Calculated properties

| Crystal | Symmetry | Method | Reflectance (450 nm) [%] | Reflectance (550 nm) [%] | Reflectance (633 nm) [%] | Reflectance (650 nm) [%] |
|---|---|---|---|---|---|---|
| CoCu | R-3m | r2SCAN meta-GGA | 60 | 67 | 68 | 69 |
| Y-Mg-Pt compound YMg4Pt | Pmma, orthorhombic | r2SCAN meta-GGA | 61 | 66 | 67 | 68 |